oxygen vacancy in amorphous In–Zn–O (In:Zn = 1:3), number of atoms: 153, sample index: 7; r2SCAN (remark: a learned potential made the glass; not checked against measurements; the RPA puts such levels lower in energy; the neutral vacancy may ionise in a larger cell); E_CBM − ε(+2/0), each charge state in its own ground-state site: -0.57 eV
a free-standing (010) film of 6 cation layers cut from polar orthorhombic (Pca21) HfO2, polar axis c, with 1 × (O replaced by NH) on each face per 26 Å² cell; r2SCAN on r2SCAN+rVV10 geometries (remark: not checked against measurements); surface energy (mean of both faces, relative to the crystal and free NH3 and H2O at 0 K): 2.8 J/m^2; E_form referenced to monoclinic P21/c bulk and free molecular NH3 and H2O at 0 K: 815.8 meV per cation; E(parent bulk) − E(monoclinic P21/c bulk): 61.7 meV per cation; reaction energy relative to the bare film per O replaced by NH, with NH3 consumed and H2O released (negative if favorable): 1.107 eV
gaseous MoOClBr, name: bromochlorooxomolybdenum; ωB97M-V//ωB97X-D3(BJ) (remark: not checked against measurements); ionisation energy (vertical): 9.53 eV; adiabatic IE: 9.24 eV; vertical EA: 2.13 eV; adiabatic EA: 2.25 eV; first VDE of the corresponding monoanion: 2.32 eV
initially bare W(110), after adsorbing 1.2 O per nm², 0.85 nm² cell; r2SCAN+rVV10 (remark: from a provisional projection); average back-bond ICOHP to W before surface modification (bonds that stay intact, surface W that receives 1 added O): -2.60 eV; bond-averaged ICOHP for intact back bonds from surface W with 1 added O to neighboring W, after modification: -2.33 eV
6-atom Rh cluster on TiN(111), with a full layer of O in the places of the next N, and H on one O in three; r2SCAN+rVV10 (remark: an idealized termination; this method missed its lab check; reactions weren't searched for, so a lower one may exist); energy of the configuration with broken surface bonds relative to the lowest-energy intact one: -1.48 eV
PdHf2 [No. 227], after r2SCAN structural relaxation; LAK + Boltzmann transport with a constant mean free path (remark: the same calculation in r2SCAN missed its lab check; it has a gap, or nearly one, in some functional, so may be no metal); ordinary RH (295 K, B → 0): 10.0 ×10⁻¹⁰ m³/C
gaseous ZrF3(NH2), name: amidotrifluorozirconium; ωB97M-V without VV10//ωB97X-D3(BJ) (remark: not checked against measurements); isotropic static electronic polarizability: 6.86 Å³
non-crystalline In–Ga–Zn oxide with [In]:[Ga]:[Zn] = 10:1:1, O atom (bonded to 4 In; to 3 In without the defect; 3.85 Å from the defect) at interstitial H (charge +1; as a hydroxyl; nearest metals In at 2.5 Å, In at 2.7 Å, Zn at 2.7 Å, In at 2.9 Å and In at 3.1 Å); LAK on r2SCAN geometries (remark: such values missed their lab check; a learned potential made the glass); ¹⁷O NMR quadrupolar coupling parameter C_Q: 4.18 MHz